DFT results

Crystal & Space group & Method & Ga2Te5–Al2Te5 mixing energy (Cmc21 endmembers as reference) [meV per atom] \\
\hline
aluminum gallium telluride AlGaTe5 & Cmc21, No. 36 & r2SCAN+rVV10 & 0.093 \\